Computed values

Calculations on bis(ethylcyclopentadienyl)ruthenium adsorbed on a full inhibitor layer of phenol (bound by phenol → C6H5O* + ½ H2; 2.5 per nm²), less one molecule per cell, on bare Ru(0001) (1.57 nm² cell) with r²SCAN+rVV10 yield a nearest-neighbour distance from the molecule's H to surface Ru of 2.14 Å, a precursor Ru height relative to the top of the undisturbed layer (highest heavy atom) of 2.6 Å and a q_Bader of the adsorbed molecule of -0.03 e.